We ran DFT (PBEsol) on the band of the antisymmetric N-H stretch of NH2 bonded to Hf (the lower in wavenumber of 2 such; one mode per cell) at the reacting site before the step N-HfCl(NH2)2* + NH3 → N-Hf(NH2)3* + HCl (earlier: HfCl4 binds at N-H and loses Cl as HCl, then NH3 replaces the grafted group's Cl with NH2, releasing HCl (twice)) on NH2/NH-terminated β-Si3N4(0001) (6.0 NH2 nm⁻², 6.0 NH nm⁻²) (slab model with a cell area of 1.5 nm²) and found that its average length of the bonds undergoing the stretching vibration is 1.029 Å.
We ran rev-vdW-DF2 on the band of the symmetric C-H stretch of CH2 bonded to C and N (the higher in wavenumber of 2 such; 2 modes per cell) at the reacting site after the step Hf(NEtMe)4 → Hf(NEtMe)3* + NEtMe* on clean p(2×2)-reconstructed Ge(100) surface with asymmetric dimers (slab model with a cell area of 1.3 nm²) (remark: the product may have lower forms) and found that its average length of the bonds undergoing the stretching vibration is 1.109 Å.